Calculated properties

[HSE06] Ge, pair made of carbon on a lattice site and nitrogen on a lattice site, lowest-energy configuration for each charge state: lowest principal value of the elastic dipole tensor for q = -2, E_F = E_VBM (positive = expansive) = -17.4 eV, elastic dipole tensor, middle principal component, q = -2, E_F at VBM, positive if the defect expands the lattice = -4.4 eV, largest principal elastic dipole component, q = -2, Fermi level referenced to and set at the VBM (positive sign for lattice dilation) = 4.2 eV
[rev-vdW-DF2] MoOF4 adsorbed on the Mo(110) surface precovered with 10.7 × 10^14 F atoms/cm², 1.12 nm² surface supercell (remark: this method missed its lab check on clean surfaces; the layer rearranges into a higher form than its reference, and a lower one may exist; an adsorbed state may be short-lived; the layer has a lower arrangement that the search missed): ΔE_ads (negative for stable adsorption) = -2.38 eV
[r2SCAN+rVV10//rev-vdW-DF2] CH2CCH2 adsorbed on Ni-terminated δ-Ni2Si(100) (axes b < a < c) precovered with 1.9 Cl per nm², 1.05 nm² cell (remark: the same calculation in rev-vdW-DF2 missed its lab check on clean surfaces; the layer rearranges into a higher form than its reference, and a lower one may exist): ΔE_ads (negative for stable adsorption) = -1.68 eV, ΔE_ads relative to the clean surface (positive = weaker adsorption) = 0.29 eV
[r2SCAN+rVV10 on r2SCAN geometries] tin interstitial in amorphous Ta2O5, E_F − E_VBM = E_g/2 (remark: not checked against measurements; a learned potential made the glass): preferred charge state = 2 e
[r2SCAN molecular dynamics] bare Cu(100), one impact of a neutral 25 eV Ar atom, incident along the normal, aimed at a point 0.1 Å from the highest Cu atom, on a line that passes 0.10 Å from Cu at the top and 1.69 Å from Cu 1.8 Å below the top, slab at 0 K, at the moment of the greatest force on the projectile (remark: one trajectory, not a mean): projectile force F_proj = 69.1 eV/Å, distance r from the incident particle to the nearest Cu atom = 1.38 Å, height of the topmost host atom minus that of the projectile = -1.29 Å, projectile kinetic energy = 5.29 eV
[HSE06] hexagonal La2O3, substitutional iron on the lanthanum site, charge state +1, S = 3, approximately Cs symmetry: integrated spin density summed over all Fe sites = 4.19 electrons, integrated spin density summed over all La sites = 0.02 electrons, integrated spin density summed over all O sites = 1.79 electrons
[rev-vdW-DF2] adlayer of CuCp on Al/Cu-terminated θ-CuAl2(101), 1.41 nm² surface supercell (remark: not checked against measurements; at best metastable in rev-vdW-DF2; lies above a mixture of thinner and denser layers in rev-vdW-DF2): mean energy of formation per adsorbate from Cu(s), CH4(g) and H2(g) at 2.1 per nm² = 5.31 eV
[harmonic transition-state theory on optB88-vdW//rev-vdW-DF2] surface reaction of adsorbed Zr(C2H5)Br3 with adsorbed H, giving adsorbed ZrBr3 and C2H6, on the Al-terminated (110) face of D0₂₃-type ZrAl3 (remark: the same calculation in rev-vdW-DF2 missed its lab check on barriers): base-10 logarithm of the per-site forward rate constant in s⁻¹ at 200 °C and unit coverages = 4.8, base-10 logarithm of the per-site forward rate constant in s⁻¹ at 300 °C and unit coverages = 6.4, base-10 logarithm of the per-site forward rate constant in s⁻¹ at 400 °C and unit coverages = 7.4, log10 of the reverse rate constant in s⁻¹ at 300 °C, per site at unit coverages = 6.2